bare Ru(0001) surface, reaction [C2H3O2]* + CoCp(CO)2 → [C2H3O2]Co(C5H5)(CO)* + CO (CoCp(CO)2 = dicarbonyl(cyclopentadienyl)cobalt) at a full inhibitor layer of acetic acid (bound by AcOH → C2H3O2* + ½ H2; 7.6 per nm²), at a gas pressure of 10 Pa, in a 1.57 nm² simulation cell by transition-state theory on optB88-vdW//r²SCAN+rVV10 (remark: not checked against measurements; its electronic state is in doubt; with estimated vibrations) → Arrhenius activation energy for reaction from the adsorbed state (250 °C) 2.24 eV, log10 of the rate constant from the adsorbed state in s⁻¹ at 250 °C -10.0, log10 of the backward rate constant (s⁻¹) at 250 °C 10.2, lg of the reactive collision probability at the surface at 250 °C -22.8
clean (100)-oriented TiN surface, reaction [C4H9S]* + Si2Cl6 → Cl* + [C4H9S]Si(SiCl3)Cl2 at a full inhibitor layer of butanethiol (bound by BuSH → C4H9S* + ½ H2; 5.6 per nm²), at a gas pressure of 10 Pa, in a 1.78 nm² simulation cell by transition-state theory on r²SCAN+rVV10 (remark: not checked against measurements; from a constrained structure, not a true saddle; the reference layer relaxed to a lower form; the top may be a constrained point on the way into the layer; with estimated vibrations) → Arrhenius activation energy for reaction from the adsorbed state (400 °C) 3.45 eV, log10 of the pre-exponential factor for the reaction from the adsorbed state in s⁻¹ at 400 °C 11.8, log10 of the rate constant from the adsorbed state in s⁻¹ at 400 °C -14.1, lg of the reactive collision probability at the surface at 400 °C -29.3
O-Ru(cymene)(chd·H)*-decorated amorphous SiO2 (4.1 OH per nm²), made by O-H* + Ru(cymene)(chd) → O-Ru(cymene)(chd·H)*, reaction Ru(cymene)(chd·H)* + H2 → RuH(cymene)(chd·H)* + H* (with that H on an atom that held the fragment), at a gas pressure of 10 Pa, in a 1.45 nm² simulation cell by transition-state theory on HSE06-D3(BJ)//r²SCAN+rVV10 (remark: not checked against measurements; a lower path may exist; one patch of a glass that a learned potential made; the precursor's own reaction is doubtful; the slab has a lower form) → Arrhenius activation energy for reaction from the adsorbed state (250 °C) 1.03 eV, log10 of the rate constant from the adsorbed state in s⁻¹ at 250 °C -0.1, log10 of the site-normalised forward rate (s⁻¹) at 250 °C, reverse step neglected -6.3
bare W(110) surface, reaction Zr(NMe2)4 → C8H23N4Zr* + H* (by C-H scission; Zr(NMe2)4 = tetrakis(dimethylamido)zirconium) at a full inhibitor layer of butanethiol (bound by BuSH → C4H9S* + ½ H2; 6.1 per nm²), less one molecule per cell,, at a gas pressure of 10 Pa, in a 1.48 nm² simulation cell by transition-state theory on optB88-vdW//r²SCAN+rVV10 (remark: not checked against measurements; from a constrained structure, not a true saddle; the reference layer relaxed to a lower form; with estimated vibrations) → Arrhenius activation energy for reaction from the adsorbed state (250 °C) 4.15 eV, log10 of the rate constant from the adsorbed state in s⁻¹ at 250 °C -32.0, lg of the reactive collision probability at the surface at 250 °C -43.4
hydroxylated monoclinic HfO2(-111) surface with 2.3 terminal and 2.3 bridging OH groups per nm², reaction O-[C3H9Si]* + Hf(NMe2)4 → O-Hf(NMe2)3* + [C3H9Si]NMe2 (Hf(NMe2)4 = tetrakis(dimethylamido)hafnium) at a full inhibitor layer of (dimethylamino)trimethylsilane (bound by SiMe3(NMe2) + H* → SiC3H9* + C2H7N; 3.1 per nm²), at a gas pressure of 10 Pa, in a 1.31 nm² simulation cell by transition-state theory on HSE06-D3(BJ)//r²SCAN+rVV10 (remark: not checked against measurements; from a constrained structure, not a true saddle; with estimated vibrations) → Arrhenius activation energy for reaction from the adsorbed state (250 °C) 3.59 eV, log10 of the rate constant from the adsorbed state in s⁻¹ at 250 °C -28.0, lg of the reactive collision probability at the surface at 250 °C -41.0
bare Cu(111) surface, reaction Ru(EtCp)(dmpd) → C14H19Ru* + H* (by C-H scission; Ru(EtCp)(dmpd) = (2,4-dimethylpentadienyl)(ethylcyclopentadienyl)ruthenium) at a full inhibitor layer of acetylacetone (enol) (bound by Hacac → C5H7O2* + ½ H2; 2.7 per nm²), less one molecule per cell,, at a gas pressure of 10 Pa, in a 1.48 nm² simulation cell by transition-state theory on rev-vdW-DF2//r²SCAN+rVV10 (remark: not checked against measurements; the inhibitors move aside, over an unknown barrier; with estimated vibrations) → Arrhenius activation energy for reaction from the adsorbed state (250 °C) 1.49 eV, log10 of the rate constant from the adsorbed state in s⁻¹ at 250 °C -0.3, log10 of the backward rate constant (s⁻¹) at 250 °C 6.2, lg of the reactive collision probability at the surface at 250 °C -11.3